Calculations on hydrogen interstitial near the interface between monoclinic ZrO2(001) and amorphous SiO2 (0.9 Å from interface 1 in a-SiO2, bonded to 1 O for q = +1 and to 1 Si for q = -1) with HISS (remark: one site in one model; shallow levels aren't counted; includes a wider rearrangement of the stack; its depth differs with its charge) yield a stable charge state (EF at VBM of monoclinic ZrO2) of 1 e and a stable charge with the Fermi level at the CBM of monoclinic ZrO2 of -1 e.